First-principles data

RPBE on r2SCAN geometries predicts that Rh replacing B in ZrB<sub>2</sub> in No. 191 (remark: not checked against measurements; may not be converged with the cell's size) has a Rh impurity formation energy, referenced to bulk Rh and bulk B of 4.07 eV.
RPBE on r2SCAN geometries predicts that Ca replacing Si in RuSi in No. 221 (remark: not checked against measurements; may not be converged with the cell's size) has a Ca impurity formation energy, referenced to bulk Ca and bulk Si of 1.53 eV.
r2SCAN+rVV10 on rescaled r2SCAN geometries gives I trapped at a vacancy of Pt in PtAl2 in Fm-3m (I next to 8 Al, including the vacancy's formation, I taken from HI with release of H2, removed Pt referred to the pure element) (remark: not checked against measurements) an E<sub>sol</sub> (no ZPE) of 3.28 eV and a heat of solution with the ZPE correction calculated in r2SCAN of 3.29 eV.
RPBE on r2SCAN geometries gives Y replacing Rh in RhAl in No. 221 (remark: not checked against measurements; may not be converged with the cell's size) an Y impurity formation energy, referenced to bulk Y and bulk Rh of 3.74 eV.